Computed values

hybrid DFT (HSE06) gives CdZnCsBO3Cl2 (R3, #146) (remark: doubtful: it includes the strain energy of another functional's geometry) a ΔE_mix vs. R32 CsZn2BO3Cl2 and R32 CsCd2BO3Cl2 of -0.855 meV per atom.